Relaxed structures from a DFT study of a Ga vacancy near the interface of Al2SiO5 on GaN(0001)

They can include metastable forms and reference structures, such as a clean host or a free molecule. Learned potentials proposed many of the starting structures, and made any amorphous part.

A periodic cell (Al30Ga74H4N75O76Si15, charge -3), relaxed in HSE06:
274
Lattice="11.4785 0 0 -0.4415 11.47 0 0.5053 -0.5656 23.5528" pbc="T T T"
N 3.594 0.924 0.019
N 7.244 8.604 0.032
N 1.002 10.136 0.036
N 0.476 1.661 0.055
N 2.701 3.962 0.08
N 8.084 5.551 0.06
N 10.29 7.846 0.056
N 9.389 10.871 0.069
Ga 8.468 0.724 0.505
Ga 5.39 1.494 0.5
Ga 7.581 3.732 0.546
Ga 3.646 7.534 0.549
Ga 4.516 4.516 0.584
Ga 1.425 5.296 0.637
Ga 9.88 6.006 0.624
Ga 6.702 6.821 0.626
Ga 5.854 9.83 0.565
Ga 2.825 10.558 0.605
Ga 2.253 2.191 0.697
Ga 10.695 3.001 0.657
Ga 0.592 8.331 0.664
Ga 8.942 9.081 0.726
Ga -0.325 11.379 0.729
N 8.481 0.689 2.471
N 5.406 1.445 2.461
N 7.611 3.737 2.49
N 4.521 4.499 2.529
N 3.624 7.563 2.513
N 5.857 9.886 2.504
N 2.765 10.622 2.546
N 2.302 2.191 2.604
N 10.701 2.98 2.587
N 1.433 5.297 2.563
N 9.838 6.042 2.559
N 6.732 6.811 2.558
N 0.569 8.336 2.58
N 8.959 9.1 2.626
N -0.335 11.379 2.633
Ga 6.722 0.187 3.181
Ga 3.656 0.927 3.216
Ga 8.918 2.47 3.186
Ga 5.844 3.231 3.168
Ga 2.762 4.003 3.204
Ga 11.154 4.771 3.232
Ga 8.053 5.525 3.187
Ga 4.956 6.289 3.192
Ga 1.895 7.062 3.242
Ga 7.162 8.594 3.21
Ga 4.091 9.341 3.188
Ga 9.359 10.894 3.24
Ga 0.542 1.703 3.268
Ga 10.283 7.817 3.253
Ga 1.017 10.112 3.257
N 6.732 0.189 5.122
N 8.94 2.461 5.125
N 5.856 3.229 5.09
N 2.742 3.997 5.124
N 8.064 5.513 5.106
N 4.957 6.295 5.106
N 7.164 8.611 5.124
N 4.09 9.365 5.112
N 3.644 0.938 5.154
N 0.552 1.696 5.194
N 11.152 4.761 5.158
N 1.87 7.058 5.151
N 10.275 7.83 5.18
N 1.004 10.118 5.188
N 9.377 10.891 5.168
Ga 11.589 -0.092 5.842
Ga 8.491 0.69 5.803
Ga 5.407 1.474 5.798
Ga 2.334 2.232 5.834
Ga 10.701 2.981 5.799
Ga 7.602 3.745 5.769
Ga 4.525 4.527 5.821
Ga 1.452 5.28 5.808
Ga 9.811 6.035 5.8
Ga 6.71 6.801 5.813
Ga 3.664 7.564 5.848
Ga 8.917 9.091 5.819
Ga 5.837 9.862 5.8
Ga 2.782 10.611 5.847
Ga 0.579 8.329 5.858
N 4.477 4.338 7.65
N 6.91 6.854 7.637
N 8.509 0.694 7.745
N 5.42 1.436 7.73
N 10.707 2.976 7.742
N 7.622 3.729 7.709
N 1.451 5.28 7.743
N 9.873 6.019 7.727
N 3.527 7.701 7.671
N 5.842 9.871 7.74
N 11.577 -0.089 7.795
N 2.285 2.206 7.783
N 0.541 8.36 7.794
N 8.947 9.13 7.753
N 2.757 10.66 7.791
Ga 6.725 0.177 8.347
Ga 5.813 3.289 8.341
Ga 8.032 5.557 8.291
Ga 7.143 8.538 8.348
Ga 3.655 0.956 8.389
Ga 0.536 1.697 8.389
Ga 8.938 2.486 8.365
Ga 2.814 4.041 8.372
Ga 11.186 4.766 8.354
Ga 1.961 7.068 8.389
Ga 10.258 7.823 8.35
Ga 4.079 9.283 8.419
Ga 1.013 10.13 8.448
Ga 9.362 10.873 8.418
N 8.081 5.542 10.23
N 6.719 0.221 10.283
N 8.955 2.496 10.334
N 5.826 3.255 10.304
N 11.18 4.759 10.318
N 1.894 7.071 10.341
N 10.297 7.813 10.295
N 7.154 8.572 10.305
N 3.645 0.937 10.368
N 0.507 1.694 10.365
N 2.736 4 10.359
N 4.069 9.318 10.39
N 9.316 10.869 10.401
N 0.983 10.178 10.479
N 4.92 6.271 10.59
Ga 7.59 3.805 10.831
Ga 9.825 6.039 10.827
Ga 6.666 6.759 10.835
Ga 8.445 0.721 10.94
Ga 5.409 1.478 10.916
Ga 2.297 2.217 10.87
Ga 1.458 5.315 10.933
Ga 0.576 8.326 10.918
Ga 5.847 9.867 10.885
Ga 11.493 -0.066 11.023
Ga 10.707 3.012 10.954
Ga 4.51 4.543 10.974
Ga 8.904 9.015 10.988
Ga 3.664 7.516 11.134
Ga 2.827 10.61 11.075
H 9.1 8.735 12.491
O 5.986 10.294 12.623
O 7.589 3.833 12.696
O 9.826 5.673 12.699
O 6.973 6.469 12.676
O 8.342 1.088 12.829
O 5.456 1.823 12.805
O 2.237 2.068 12.751
O 0.855 8.22 12.755
O 11.084 0.376 12.902
O 11.117 3.161 12.889
O 4.117 4.135 12.94
O 1.214 5.468 12.87
O 3.283 10.609 12.875
O 3.504 7.252 12.983
Al 7.11 2.274 13.394
Al 0.618 1.773 13.494
Al 11.174 4.839 13.456
Al 8.225 5.434 13.471
Al 3.869 2.283 13.586
Al 2.145 6.673 13.812
Al 9.506 0.195 13.865
O 8.141 10.111 14.019
Si 6.458 10.069 14.098
Al 6.409 7.05 14.25
Si 0.54 8.852 14.187
Si 4.281 4.777 14.434
Si 2.868 10.869 14.378
O 1.359 10.217 14.46
O 10.506 8.965 14.57
O 3.453 0.969 14.721
O 8.176 7.049 14.668
O 6 8.643 14.674
O 5.557 5.632 14.801
O 8.72 4.495 14.888
Al 8.839 8.659 14.852
O 7.114 2.389 15.079
O 2.952 5.508 15.117
O 1.129 7.554 15.087
O 6.481 -0.294 15.169
O 0.764 1.694 15.177
O 4.131 3.275 15.161
O 11.187 5.245 15.253
O 9.709 0.753 15.458
O 3.557 10.316 15.835
Si 9.759 4.764 16.005
Al 0.099 6.755 16.426
O 8.625 9.256 16.431
Al 5.609 -0.386 16.641
Al 1.068 0.814 16.56
Si 6.667 2.429 16.566
Al 3.642 2.354 16.685
O 5.317 1.495 16.846
O 10.09 3.362 16.823
O 1.745 3.501 16.917
Al 2.769 5.008 16.936
O 0.77 10.569 16.885
Al 9.486 1.392 16.985
O 9.713 6.1 16.964
O 6.564 3.873 17.221
O 2.68 0.973 17.319
O 1.47 6.168 17.407
O 11.173 8.129 17.44
Al 2.657 10.634 17.382
O 7.779 1.619 17.528
Al 11.699 3.235 17.651
O 3.897 6.59 17.695
O 3.967 3.835 17.755
O 6.719 6.758 17.76
Si 8.149 9.703 17.842
O 6.536 10.128 17.781
O 11.3 1.386 17.859
Si 0.402 9.416 17.978
Al 8.443 6.726 18.223
O 2.034 9.043 18.187
O 4.21 10.785 18.21
O 9.357 -0.281 18.254
Al 2.415 7.303 18.438
Si 5.32 6.872 18.526
Al 5.518 4.047 18.593
O 8.449 8.434 18.817
O 11.318 4.095 19.105
Al 10.752 0.16 19.237
Al 5.436 10.038 19.212
O 11.252 10.207 19.201
O 8.847 5.304 19.271
O 4.969 8.285 19.262
Al 7.548 1.729 19.388
O 9.177 2.539 19.427
O 5.361 5.556 19.547
O 6.2 2.805 19.639
Si 9.782 4.079 19.638
O 7.088 0.09 19.984
O 2.071 6.951 20.046
O 10.699 0.905 20.89
O 5.355 10.005 21.066
O 1.747 -0.379 21.3
O 7.687 1.999 21.328
O 1.428 2.566 21.309
O 10.154 3.802 21.262
O 2.326 4.726 21.31
O 9.4 7.312 21.296
O 6.358 7.484 21.336
O 8.034 9.839 21.328
O 4.614 2.636 21.402
O 0.245 8.641 21.449
O 2.929 9.039 21.356
Al 9.453 2.142 21.537
Si 6.25 2.939 21.514
O 6.704 4.481 21.486
Al 5.668 5.868 21.518
O 0.283 6.021 21.464
Si 2.422 6.355 21.497
O 4.054 6.677 21.489
Al 4.608 8.43 21.544
Si 6.755 10.789 21.475
Al 0.473 4.233 21.603
Al 7.932 8.128 21.699
Al 0.841 0.989 21.761
Al 3.055 3.209 21.799
Si 1.526 9.588 21.824
Si 10.881 7.314 21.863
H 4.046 0.357 22.555
H 8.552 5.001 22.596
H 9.901 10.229 22.606
N 7.185 -0.341 23.235
N 9.48 1.929 23.42
N 6.322 2.689 23.398
N 2.318 6.525 23.356
N 11.697 4.168 23.514
N 5.478 5.716 23.512
N 4.634 8.739 23.485

A periodic cell (Al30Ga74H4N75O76Si15, charge +1, net moment 2 μB), relaxed in HSE06:
274
Lattice="11.4785 0 0 -0.4415 11.47 0 0.5053 -0.5656 23.5528" pbc="T T T"
N 3.615 0.941 0.034
N 0.503 1.675 0.094
N 2.726 3.975 0.099
N 8.109 5.549 0.076
N 10.307 7.848 0.077
N 7.262 8.607 0.055
N 1.009 10.14 0.066
N 9.404 10.877 0.094
Ga 8.484 0.715 0.54
Ga 5.414 1.504 0.497
Ga 7.605 3.746 0.589
Ga 4.545 4.512 0.577
Ga 1.441 5.307 0.638
Ga 9.896 6.015 0.635
Ga 6.729 6.825 0.631
Ga 3.651 7.537 0.561
Ga 5.877 9.836 0.577
Ga 2.831 10.577 0.608
Ga 2.279 2.207 0.711
Ga 10.739 3.011 0.71
Ga 0.603 8.336 0.68
Ga 8.962 9.084 0.738
Ga -0.311 11.39 0.744
N 8.498 0.702 2.505
N 5.423 1.463 2.474
N 7.624 3.752 2.537
N 4.54 4.497 2.538
N 5.882 9.904 2.526
N 2.317 2.21 2.628
N 10.72 2.995 2.636
N 1.446 5.309 2.586
N 9.851 6.05 2.584
N 6.761 6.82 2.572
N 3.644 7.576 2.553
N 0.582 8.344 2.612
N 8.975 9.112 2.649
N 2.773 10.646 2.564
N -0.325 11.395 2.658
Ga 4.113 9.378 3.15
Ga 6.738 0.212 3.181
Ga 3.674 0.954 3.209
Ga 8.933 2.484 3.206
Ga 5.859 3.24 3.188
Ga 2.779 4.016 3.204
Ga 11.165 4.787 3.244
Ga 8.07 5.538 3.209
Ga 4.994 6.28 3.154
Ga 1.903 7.071 3.236
Ga 7.181 8.601 3.211
Ga 1.022 10.129 3.248
Ga 9.371 10.908 3.249
Ga 0.56 1.715 3.28
Ga 10.29 7.825 3.259
N 6.746 0.225 5.137
N 5.859 3.246 5.132
N 2.753 4.017 5.146
N 8.069 5.534 5.148
N 5 6.284 5.092
N 7.176 8.617 5.144
N 4.111 9.416 5.109
N 3.656 0.971 5.169
N 0.561 1.714 5.221
N 8.945 2.485 5.162
N 11.16 4.783 5.183
N 1.908 7.08 5.203
N 10.286 7.839 5.209
N 1.003 10.134 5.199
N 9.38 10.911 5.191
Ga 3.729 7.595 5.597
Ga 11.586 -0.069 5.839
Ga 8.502 0.715 5.815
Ga 5.418 1.489 5.813
Ga 2.333 2.251 5.832
Ga 10.706 2.998 5.803
Ga 7.608 3.763 5.792
Ga 4.528 4.534 5.827
Ga 1.451 5.278 5.802
Ga 9.817 6.042 5.812
Ga 6.73 6.819 5.836
Ga 0.579 8.351 5.832
Ga 8.928 9.116 5.812
Ga 5.884 9.906 5.763
Ga 2.77 10.659 5.788
N 3.96 7.855 7.52
N 4.462 4.405 7.686
N 6.842 6.872 7.698
N 5.932 9.962 7.722
N 11.574 -0.078 7.805
N 8.524 0.722 7.782
N 5.411 1.456 7.777
N 2.275 2.229 7.808
N 10.694 2.977 7.764
N 7.606 3.75 7.763
N 1.388 5.231 7.757
N 9.845 6.024 7.761
N 0.566 8.359 7.8
N 8.943 9.153 7.765
N 2.728 10.691 7.761
Ga 5.788 3.316 8.344
Ga 8 5.581 8.315
Ga 10.212 7.834 8.34
Ga 4.183 9.621 8.344
Ga 6.767 0.245 8.394
Ga 3.631 0.999 8.396
Ga 0.522 1.708 8.404
Ga 8.939 2.503 8.38
Ga 2.798 4.045 8.388
Ga 11.124 4.738 8.39
N 3.612 7.051 8.421
Ga 7.155 8.566 8.358
Ga 9.367 10.893 8.439
Ga 1.638 6.948 8.491
Ga 0.983 10.155 8.453
N 5.785 3.262 10.336
N 8.035 5.539 10.3
N 10.234 7.817 10.27
N 7.112 8.574 10.346
N 4.103 9.356 10.262
N 6.707 0.205 10.373
N 3.605 0.909 10.395
N 0.49 1.722 10.385
N 8.96 2.501 10.367
N 2.742 4.042 10.394
N 11.178 4.789 10.375
N 1.821 7.066 10.427
N 9.307 10.878 10.44
Ga 3.673 7.517 10.463
N 0.926 10.18 10.459
Ga 7.575 3.757 10.802
Ga 5.363 1.461 10.925
Ga 2.272 2.227 10.893
Ga 9.81 6.055 10.873
O 4.955 6.255 10.899
Ga 0.481 8.364 10.936
Ga 8.455 0.734 10.987
Ga 10.705 3.038 11.017
Ga 6.772 6.805 10.965
Ga 8.9 9.038 11.019
Ga 5.84 9.872 10.985
Ga 2.751 10.557 11.044
Ga 11.473 -0.021 11.08
Ga 4.477 4.436 11.117
Ga 1.448 5.303 11.062
H 8.995 8.721 12.531
O 7.47 3.739 12.685
O 9.725 5.631 12.738
O 0.364 8.02 12.686
O 5.363 1.689 12.834
O 2.191 2.123 12.76
O 6.956 6.51 12.84
O 5.849 9.914 12.81
O 3.017 10.073 12.769
O 11.023 0.525 12.947
O 8.259 1.086 12.866
O 11.136 3.279 12.925
O 4.145 4.124 12.954
O 1.363 5.529 12.98
Al 6.986 2.197 13.417
Al 8.079 5.234 13.387
Al 11.222 4.977 13.479
Al 0.601 1.877 13.571
O 3.98 7.174 13.576
Al 3.759 1.967 13.656
Al 9.491 0.38 13.969
Al 5.679 6.982 14.035
Al 2.425 6.566 14.084
O 8.209 10.256 14.072
Si 0.267 8.573 14.156
Si 6.554 9.949 14.213
O 0.903 10.049 14.236
Si 2.532 10.462 14.245
O 3.19 0.564 14.483
Si 4.313 4.538 14.513
O 6.806 8.346 14.716
O 5.614 5.397 14.84
O 10.283 8.26 14.769
O 8.475 4.94 15.027
O 1.183 7.481 15.039
Al 8.673 8.814 15.025
O 7.095 2.411 15.085
O 4.064 3.009 15.125
O 3.03 5.306 15.242
O 11.115 5.297 15.249
O 0.739 1.841 15.265
O 5.975 10.883 15.356
O 9.643 0.868 15.583
O 3.174 9.804 15.575
Si 9.684 4.878 16.021
Al 1.112 0.779 16.532
Al 11.548 6.814 16.459
Si 6.666 2.482 16.587
O 8.711 9.415 16.579
O 10.054 3.42 16.681
O 0.731 10.54 16.754
O 5.311 1.588 16.87
Al 3.6 2.406 16.851
Al 6.175 -0.102 16.997
O 1.915 3.456 17.02
O 9.705 6.193 17.003
Al 2.844 5.039 17.078
Al 2.817 10.535 17.128
O 2.768 0.875 17.197
Al 9.481 1.46 17.174
O 6.765 3.88 17.306
Al 0.253 3.228 17.45
O 1.489 6.184 17.38
O 7.602 1.358 17.479
O 11.271 8.158 17.534
O 3.903 6.57 17.705
O 11.373 1.414 17.829
O 4.124 3.886 17.759
O 6.751 6.797 17.826
Si 0.499 9.49 17.965
O 6.701 10.129 18.043
O 4.368 10.747 18.012
Si 8.306 9.726 18.063
O 2.13 9.111 18.155
Al 8.474 6.701 18.335
O 9.431 -0.229 18.427
Al 2.408 7.354 18.428
Al 5.649 4.081 18.643
Si 5.322 6.858 18.553
O 11.333 4.106 18.891
O 8.588 8.391 18.918
O 9.218 2.486 19.02
Al 5.366 9.939 19.23
O 11.401 10.313 19.193
Al 10.892 0.25 19.277
O 8.853 5.221 19.265
O 4.896 8.249 19.27
Al 7.619 1.741 19.456
Si 9.842 3.999 19.487
O 5.385 5.565 19.581
O 6.269 2.817 19.67
O 2.087 6.964 20.034
O 7.091 0.204 20.133
O 10.758 0.954 20.936
O 10.255 3.695 21.102
O 5.354 9.994 21.054
O 1.787 -0.37 21.349
O 7.878 2.195 21.278
O 1.494 2.575 21.328
O 2.343 4.744 21.321
O 9.402 7.27 21.331
O 8.031 9.821 21.329
O 4.685 2.732 21.419
O 6.353 7.509 21.357
O 2.93 9.02 21.396
Si 6.332 3.004 21.519
O 6.756 4.549 21.51
O 0.312 6.024 21.479
Si 2.418 6.377 21.495
O 4.056 6.683 21.521
O 0.239 8.652 21.468
Si 6.759 10.774 21.5
Al 0.517 4.23 21.609
Al 5.672 5.89 21.552
Al 4.608 8.43 21.596
Al 9.57 2.142 21.695
Al 7.945 8.117 21.717
Al 0.91 1.01 21.8
Al 3.107 3.244 21.809
Si 1.528 9.588 21.849
Si 10.891 7.31 21.876
H 4.057 0.372 22.569
H 8.555 4.998 22.61
H 9.916 10.236 22.63
N 7.204 -0.342 23.256
N 6.38 2.691 23.391
N 2.329 6.533 23.382
N 9.514 1.934 23.523
N 11.704 4.167 23.52
N 5.495 5.725 23.547
N 4.648 8.75 23.525

A periodic cell (Al30Ga75H4N75O76Si15), relaxed in r2SCAN:
275
Lattice="11.4785 0 0 -0.4415 11.47 0 0.5053 -0.5656 23.5528" pbc="T T T"
N 3.592 0.919 0.039
N 0.999 10.131 0.048
N 0.472 1.659 0.069
N 2.7 3.959 0.096
N 8.08 5.55 0.085
N 10.286 7.843 0.072
N 7.241 8.601 0.052
N 9.387 10.868 0.084
Ga 8.463 0.721 0.502
Ga 5.39 1.489 0.503
Ga 3.642 7.529 0.544
Ga 7.576 3.73 0.554
Ga 4.512 4.511 0.59
Ga 1.422 5.291 0.642
Ga 9.881 6.002 0.621
Ga 6.699 6.822 0.631
Ga 5.852 9.829 0.569
Ga 2.823 10.549 0.597
Ga 2.248 2.188 0.698
Ga 10.69 2.999 0.656
Ga 0.59 8.328 0.666
Ga 8.941 9.078 0.73
Ga -0.325 11.375 0.726
N 8.481 0.685 2.487
N 5.405 1.442 2.486
N 7.607 3.738 2.523
N 3.624 7.558 2.544
N 5.856 9.877 2.538
N 2.301 2.189 2.624
N 10.699 2.977 2.603
N 4.517 4.495 2.563
N 1.436 5.292 2.594
N 9.836 6.037 2.58
N 6.731 6.807 2.591
N 0.571 8.33 2.6
N 8.957 9.097 2.647
N 2.765 10.614 2.563
N -0.336 11.375 2.645
Ga 6.725 0.185 3.174
Ga 3.654 0.92 3.202
Ga 8.919 2.465 3.179
Ga 5.842 3.226 3.168
Ga 2.759 3.994 3.205
Ga 11.152 4.764 3.225
Ga 8.056 5.523 3.189
Ga 4.954 6.285 3.179
Ga 1.894 7.059 3.244
Ga 10.285 7.814 3.241
Ga 7.166 8.59 3.212
Ga 4.088 9.337 3.184
Ga 1.014 10.111 3.246
Ga 9.36 10.895 3.233
Ga 0.537 1.697 3.259
N 6.735 0.184 5.137
N 8.937 2.464 5.137
N 5.846 3.23 5.129
N 8.062 5.525 5.149
N 4.958 6.289 5.141
N 3.643 0.928 5.163
N 0.549 1.693 5.207
N 2.754 3.987 5.166
N 11.157 4.759 5.173
N 1.882 7.062 5.193
N 10.285 7.829 5.19
N 7.172 8.593 5.167
N 4.084 9.35 5.152
N 1.001 10.118 5.197
N 9.379 10.89 5.18
Ga 11.587 -0.093 5.842
Ga 8.498 0.692 5.801
Ga 5.405 1.455 5.782
Ga 2.323 2.205 5.818
Ga 10.699 2.977 5.797
Ga 7.612 3.737 5.771
Ga 4.523 4.508 5.777
Ga 1.445 5.272 5.808
Ga 9.831 6.038 5.788
Ga 6.721 6.798 5.772
Ga 3.657 7.567 5.804
Ga 0.571 8.34 5.844
Ga 8.943 9.099 5.804
Ga 5.844 9.869 5.789
Ga 2.768 10.618 5.828
N 5.395 1.465 7.73
N 10.71 2.979 7.748
N 7.616 3.737 7.725
N 4.516 4.51 7.733
N 9.847 6.043 7.732
N 6.716 6.798 7.725
N 5.842 9.876 7.742
N 11.584 -0.1 7.81
N 8.517 0.695 7.751
N 2.319 2.199 7.789
N 1.452 5.28 7.761
N 3.662 7.565 7.757
N 0.591 8.354 7.805
N 8.955 9.094 7.759
N 2.761 10.614 7.797
Ga 6.736 0.205 8.342
Ga 8.067 5.536 8.314
Ga 3.658 0.921 8.418
Ga 0.534 1.696 8.403
Ga 8.948 2.483 8.392
Ga 5.841 3.249 8.367
Ga 2.765 3.998 8.396
Ga 11.164 4.761 8.369
Ga 4.959 6.276 8.401
Ga 1.912 7.058 8.412
Ga 10.295 7.824 8.389
Ga 7.173 8.586 8.352
Ga 4.091 9.334 8.425
Ga 9.363 10.871 8.438
Ga 1.006 10.137 8.495
N 8.086 5.562 10.238
N 6.734 0.24 10.261
N 5.835 3.267 10.311
N 11.183 4.76 10.316
N 10.344 7.813 10.332
N 7.163 8.581 10.283
N 3.659 0.908 10.392
N 0.512 1.692 10.364
N 8.957 2.513 10.355
N 2.75 3.992 10.366
N 4.949 6.248 10.376
N 1.94 7.05 10.372
N 4.097 9.304 10.385
N 9.319 10.864 10.416
N 0.999 10.166 10.522
Ga 5.427 1.469 10.942
Ga 2.296 2.189 10.893
Ga 7.611 3.823 10.9
Ga 9.838 6.039 10.884
Ga 6.747 6.794 10.869
Ga 5.881 9.902 10.886
Ga 8.453 0.733 10.98
Ga 10.712 3.012 10.994
Ga 4.511 4.477 11.044
Ga 1.443 5.283 10.965
Ga 0.614 8.32 10.989
Ga 8.925 9.025 11.02
Ga 11.495 -0.061 11.067
Ga 3.685 7.536 11.081
Ga 2.841 10.593 11.14
H 8.984 8.624 12.483
O 6.016 10.38 12.591
O 7.494 3.92 12.731
O 9.757 5.625 12.694
O 6.743 6.523 12.679
O 8.356 1.136 12.838
O 5.464 1.836 12.793
O 2.244 2.038 12.751
O 1.119 8.177 12.805
O 11.081 0.395 12.902
O 11.143 3.175 12.888
O 4.084 4.142 12.916
O 1.206 5.495 12.867
O 3.35 10.373 12.899
O 3.765 7.136 13.022
Al 7.119 2.325 13.414
Al 0.62 1.775 13.525
Al 11.132 4.855 13.486
Al 3.871 2.203 13.598
Al 8.129 5.625 13.634
Al 2.146 6.709 13.81
Al 5.509 7.094 13.816
Al 9.496 0.19 13.888
O 8.126 10.109 13.987
Si 6.449 10.043 14.076
Si 0.581 8.868 14.2
O 10.527 9.093 14.357
Si 2.928 10.772 14.392
Si 4.191 4.701 14.466
O 5.915 8.593 14.521
O 1.382 10.235 14.454
O 3.53 0.862 14.648
O 8.441 7.077 14.57
O 5.438 5.625 14.77
Al 8.895 8.677 14.821
O 8.655 4.487 14.918
O 7.079 2.356 15.089
O 2.879 5.496 15.101
O 1.106 7.558 15.109
O 6.464 -0.346 15.169
O 0.825 1.721 15.193
O 4.045 3.213 15.153
O 11.156 5.233 15.263
O 9.739 0.775 15.461
O 3.565 10.237 15.865
Si 9.715 4.751 16.025
O 8.673 9.324 16.39
Al 11.522 6.732 16.461
Al 1.052 0.813 16.581
Si 6.657 2.426 16.585
Al 5.177 11.068 16.665
Al 3.621 2.379 16.779
O 10.08 3.352 16.845
O 5.297 1.501 16.86
O 0.748 10.566 16.874
Al 9.484 1.386 17.004
O 1.75 3.507 16.99
Al 2.746 5.035 16.998
O 9.709 6.075 17.008
O 6.574 3.885 17.215
O 2.681 0.958 17.309
O 1.434 6.181 17.434
O 11.127 8.152 17.403
Al 2.651 10.619 17.403
O 7.768 1.609 17.533
Al 11.684 3.242 17.701
O 3.87 6.601 17.703
O 3.989 3.875 17.762
O 6.696 6.757 17.774
Si 8.156 9.712 17.811
O 6.53 10.118 17.762
O 11.303 1.391 17.885
Si 0.367 9.421 17.975
O 9.351 -0.263 18.249
Al 8.419 6.722 18.233
O 2.003 9.048 18.203
O 4.205 10.789 18.23
Si 5.301 6.884 18.541
Al 2.391 7.321 18.459
Al 5.549 4.075 18.604
O 8.449 8.443 18.788
O 11.296 4.108 19.158
Al 5.444 10.049 19.225
O 11.231 10.199 19.215
Al 10.739 0.156 19.257
O 8.797 5.304 19.303
O 4.95 8.292 19.296
Al 7.537 1.715 19.388
O 9.158 2.538 19.46
O 6.2 2.811 19.645
O 5.346 5.567 19.571
Si 9.746 4.089 19.674
O 7.087 0.07 19.969
O 2.067 6.953 20.067
O 10.682 0.897 20.914
O 5.354 10.012 21.091
O 1.747 -0.377 21.308
O 1.416 2.561 21.316
O 10.121 3.807 21.302
O 2.328 4.718 21.321
O 9.391 7.299 21.305
O 8.042 9.846 21.346
O 7.662 1.959 21.353
O 4.61 2.601 21.424
O 6.358 7.481 21.35
O 2.931 9.037 21.37
Al 9.434 2.135 21.543
Si 6.242 2.923 21.518
O 6.7 4.466 21.51
Al 5.669 5.861 21.511
O 0.279 6.015 21.481
Si 2.422 6.346 21.509
O 4.053 6.673 21.522
Al 4.61 8.426 21.529
O 0.235 8.642 21.459
Si 6.758 10.795 21.482
Al 0.459 4.225 21.582
Al 7.931 8.129 21.703
Al 0.83 0.984 21.764
Al 3.051 3.197 21.801
Si 1.522 9.586 21.823
Si 10.875 7.31 21.866
H 4.047 0.355 22.571
H 8.549 4.998 22.617
H 9.898 10.223 22.618
N 7.183 -0.349 23.26
N 9.471 1.929 23.44
N 6.318 2.686 23.428
N 2.316 6.516 23.383
N 11.697 4.165 23.525
N 5.479 5.709 23.54
N 4.634 8.732 23.502
